Simulation summary

PBEsol gives a Cs2RuCl6(110) slab [Fm-3m] (10.7 Å thick film) a work function of 5.66 eV.